Computed values

Task: estimate the a mean-field microkinetic model on rev-vdW-DF2 (worse than guessing on published processes) result for thermal ALD of Ru on Ru(0001) from Ru(PhEt)(chd), then chd (doses: 10 Pa for 2 s then 100 Pa for 10 s, with 5 s purges, PhEt: ethylbenzene, chd: 1,3-cyclohexadiene) (remark: this model missed its lab check; the model has no sink for the precursor's carbon, so any that stays limits growth; no growth of Ru, with solid C favoured; that may be false, as this functional puts deposition too far uphill; a gap in growth may be false, as a full layer can jam in the model).
Answer: net Ru GPC at 100 °C 0.022 atoms/nm², net Ru GPC at 200 °C 0.00 atoms/nm², net Ru GPC at 300 °C 0.00 atoms/nm² and net Ru GPC at 400 °C 0.00 atoms/nm²

Task: estimate the a mean-field microkinetic model on rev-vdW-DF2 (worse than guessing on published processes) result for thermal ALD of RuSi on Ru/Si-terminated CsCl-type RuSi(110) from Ru(acac)3, then SiH3Cl (doses: 10 Pa for 2 s then 100 Pa for 10 s, with 5 s purges, acac: acetylacetonate) (remark: this model missed its lab check; the model has no sink for the precursor's carbon, so any that stays limits growth; saturation is unsure, as dense layers rebuild the surface; no growth of RuSi, with solid SiC favoured; that may be false, as this functional puts deposition too far uphill).
Answer: net Ru GPC at 300 °C 0.00 atoms/nm² and net Si GPC at 300 °C 0.00 atoms/nm²